DFT results

At the DFT-PBE level, N at the C position (N_C) (site 1 of 6) in C6Si5Sn in P3m1 (1 in 18) shows a cell parameter a of 3.180 Å, a lattice constant c of 15.61 Å, an average nearest-neighbor distance at the 4-coordinate dopant site of 1.952 Å and a volumetric strain based on volume per atom of -0.597 %.